Q: What does r2SCAN+rVV10 give for freestanding monolayer 2H-WS₂ with CH at the S site?
A: The thermodynamically stable charge state with the Fermi level at mid-gap is -1 e.